First-principles data

unsupported (001) nanosheet comprising 6 cationic layers of m-ZrO2 (P21/c), (2×1) surface supercell, unpassivated, 1 La_Zr + 1 F_O per 54 Å², dopants in the subsurface (second) cation layer; r2SCAN+rVV10 (remark: this method missed its lab check); E_seg vs. slab center (negative favors segregation): -0.370 eV per La